Computed values

| Crystal | Case | Method | Remark | Result |
|---|---|---|---|---|
| amorphous ternary oxide containing indium and gallium in a mole ratio of 2 to 1 | O atom (bonded to 3 In; 3.30 Å from the defect) at an O vacancy holding one H (charge -1; as H on metal; the missing O was bonded to 4 In; nearest metals In at 2.0 Å, In at 2.2 Å, In at 2.4 Å, In at 2.6 Å and Ga at 3.4 Å) | r²SCAN | such values missed their lab check; a learned potential made the glass; it may ionize in a larger cell; metals trap two of the electrons, and in HSE06 such forms are almost never as stable as charge +1; includes a lasting rearrangement of the glass | ¹⁷O NMR quadrupolar coupling parameter C_Q 5.51 MHz; quadrupolar asymmetry 0.29 |
| amorphous In-Ga-Zn oxide (In:Ga:Zn = 1:3:2) | O atom (bonded to 2 In and 2 Zn at 1.95 to 2.59 Å), defect-free, quenched sample 6 | r²SCAN | such values missed their lab check; a learned potential made the glass | ¹⁷O NMR quadrupolar coupling parameter C_Q 4.06 MHz; quadrupolar asymmetry 0.37 |
| amorphous In-Ga-Zn oxide (In:Ga:Zn = 2:3:1) | O atom (neighbours Ga at 1.84 Å (which has 4 O), In at 2.02 Å (4 O), In at 2.08 Å (5 O); 2.44 Å from the defect) at an O vacancy holding one H (charge +1; as H on metal; the missing O was bonded to 3 In and 1 Ga; nearest metals In at 2.3 Å, In at 2.4 Å, Ga at 2.4 Å, In at 2.5 Å and Ga at 2.8 Å) | r²SCAN | such values missed their lab check; a learned potential made the glass | ¹⁷O NMR quadrupolar coupling parameter C_Q 5.03 MHz; quadrupolar asymmetry 0.25 |
| amorphous ternary oxide containing gallium and zinc in a mole ratio of 2 to 1 | O atom (bonded to 1 Ga and 2 Zn at 1.81 to 1.89 Å), defect-free quenched configuration #6 | r²SCAN | such values missed their lab check; a learned potential made the glass | ¹⁷O NMR quadrupolar coupling parameter C_Q 3.79 MHz; quadrupolar asymmetry 0.19 |
| amorphous In-Ga oxide (In:Ga = 1:5) | O atom (neighbours Ga at 1.82 Å (which has 4 O), Ga at 1.86 Å (5 O), Ga at 2.10 Å (5 O); 2.21 Å from the defect) at an O vacancy (charge +2; the missing O was bonded to 3 Ga; nearest metals Ga at 2.0 Å, Ga at 2.0 Å, Ga at 2.3 Å, Ga at 2.8 Å and Ga at 3.0 Å) | r²SCAN | such values missed their lab check; a learned potential made the glass | ¹⁷O NMR quadrupolar coupling parameter C_Q 5.39 MHz; quadrupolar asymmetry 0.56 |
| amorphous In-Ga-Zn oxide (In:Ga:Zn = 1:4:1) | O atom (bonded to 1 Ga and 2 Zn; 2.63 Å from the defect) at an O vacancy with one H 2.0 Å away (charge -1; as H on metal; the missing O was bonded to 1 In and 2 Ga; the metals nearest to the vacant site are Ga at 1.5 Å, In at 1.6 Å, Ga at 2.3 Å, Ga at 3.3 Å and Zn at 3.6 Å) | r²SCAN | such values missed their lab check; a learned potential made the glass; metals trap two of the electrons, and in HSE06 such forms are almost never as stable as charge +1 | ¹⁷O NMR quadrupolar coupling parameter C_Q 5.86 MHz; quadrupolar asymmetry 0.41 |
| amorphous ternary oxide containing gallium and zinc in a mole ratio of 1 to 1 | O atom (bonded to 2 Ga and 2 Zn; to 1 Ga and 2 Zn without the defect; 2.93 Å from the defect) at an O vacancy (charge 0; the missing O was bonded to 3 Ga; nearest metals Ga at 1.6 Å, Ga at 1.7 Å, Ga at 2.4 Å, Zn at 3.0 Å and Zn at 3.4 Å) | LAK on r²SCAN geometries | such values missed their lab check; a learned potential made the glass | ¹⁷O NMR quadrupolar coupling parameter C_Q -1.98 MHz |
| amorphous ternary oxide containing indium and zinc in a mole ratio of 2 to 1 | O atom (bonded to 3 In and 1 Zn; to 4 In without the defect; 3.33 Å from the defect) at an O vacancy holding one H (charge -1; as H on metal; the missing O was bonded to 3 In; nearest metals In at 1.9 Å, In at 2.0 Å, In at 2.7 Å, Zn at 3.0 Å and Zn at 3.1 Å) | HSE06 on r²SCAN geometries | such values missed their lab check; a learned potential made the glass; it may ionize in a larger cell; metals trap two of the electrons, and in HSE06 such forms are almost never as stable as charge +1 | ¹⁷O NMR quadrupolar coupling parameter C_Q 3.06 MHz |
| amorphous ternary oxide containing indium and gallium in a mole ratio of 1 to 2 | O atom (bonded to 2 In and 1 Ga at 1.84 to 2.17 Å), defect-free quenched configuration #5 | HSE06 on r²SCAN geometries | such values missed their lab check; a learned potential made the glass | ¹⁷O NMR quadrupolar coupling parameter C_Q 5.23 MHz |
| amorphous ternary oxide containing gallium and zinc in a mole ratio of 5 to 1 | O atom (bonded to 3 Ga; 2.62 Å from the defect) at interstitial H (charge -1; as a hydroxyl; nearest metals Zn at 2.5 Å, Ga at 2.5 Å, Zn at 2.6 Å, Ga at 2.8 Å and Ga at 3.0 Å) | r²SCAN | such values missed their lab check; a learned potential made the glass; metals trap two of the electrons | ¹⁷O NMR quadrupolar coupling parameter C_Q 5.15 MHz; quadrupolar asymmetry 0.66 |
| amorphous ternary oxide containing indium and gallium in a mole ratio of 3 to 1 | O atom (bonded to 2 In and 2 Ga; to 1 In and 2 Ga without the defect; 3.89 Å from the defect) at interstitial H (charge +1; as a hydroxyl; nearest metals Ga at 2.5 Å, In at 2.5 Å, Ga at 2.7 Å, In at 2.7 Å and Ga at 3.0 Å) | HSE06 on r²SCAN geometries | such values missed their lab check; a learned potential made the glass; includes a lasting rearrangement of the glass | ¹⁷O NMR quadrupolar coupling parameter C_Q -2.01 MHz |
| amorphous Ga-Zn oxide (Ga:Zn = 1:2) | O atom (bonded to 1 Ga and 3 Zn; 2.86 Å from the defect) at an O vacancy (charge 0; the missing O was bonded to 4 Zn; nearest metals Zn at 1.5 Å, Zn at 1.6 Å, Zn at 1.9 Å, Zn at 2.2 Å and Zn at 3.1 Å) | r²SCAN | such values missed their lab check; a learned potential made the glass | ¹⁷O NMR quadrupolar coupling parameter C_Q 5.40 MHz; quadrupolar asymmetry 0.71 |
| InGaZnO4 (amorphous, low density, 5.24 g/cm³) | O atom (bonded to 2 In and 2 Zn; to 1 In, 1 Ga and 2 Zn without the defect; 3.17 Å from the defect) at an O vacancy with one H 4.2 Å away (charge -1; as H on metal; the missing O was bonded to 2 In and 1 Zn; the metals nearest to the vacant site are In at 1.6 Å, In at 1.8 Å, Zn at 2.2 Å, Zn at 2.6 Å and In at 3.4 Å) | LAK on r²SCAN geometries | such values missed their lab check; a learned potential made the glass; metals trap two of the electrons, and in HSE06 such forms are almost never as stable as charge +1 | ¹⁷O NMR quadrupolar coupling parameter C_Q 2.26 MHz |
| amorphous ternary oxide containing indium and zinc in a mole ratio of 5 to 1 | O atom (bonded to 4 In; 3.15 Å from the defect) at interstitial H (charge -1; as H on metal; nearest metals In at 1.9 Å, In at 1.9 Å, In at 3.1 Å, In at 3.3 Å and Zn at 3.4 Å) | LAK on r²SCAN geometries | such values missed their lab check; a learned potential made the glass; usually not the lowest form at this charge | ¹⁷O NMR quadrupolar coupling parameter C_Q -2.15 MHz |
| amorphous indium gallium zinc oxide with an atomic ratio of In:Ga:Zn = 2:1:3 | O atom (bonded to 1 In and 3 Zn; 2.31 Å from the defect) at an O vacancy holding two H (charge +2; as one H on metal and a hydroxyl; the missing O was bonded to 3 In and 1 Zn; nearest metals In at 2.0 Å, Zn at 2.3 Å, In at 2.4 Å, In at 2.8 Å and Zn at 2.8 Å) | LAK on r²SCAN geometries | such values missed their lab check; a learned potential made the glass | ¹⁷O NMR quadrupolar coupling parameter C_Q 1.81 MHz |
| amorphous In-Zn oxide (In:Zn = 1:2) | O atom (bonded to 1 In and 3 Zn; 2.70 Å from the defect) at an O vacancy holding one H (charge -1; as H on metal; the missing O was bonded to 2 In and 2 Zn; nearest metals Zn at 1.9 Å, In at 2.1 Å, In at 2.3 Å, Zn at 2.7 Å and Zn at 3.2 Å) | r²SCAN | such values missed their lab check; a learned potential made the glass; it may ionize in a larger cell; metals trap two of the electrons, and in HSE06 such forms are almost never as stable as charge +1 | ¹⁷O NMR quadrupolar coupling parameter C_Q -1.40 MHz; quadrupolar asymmetry 0.59 |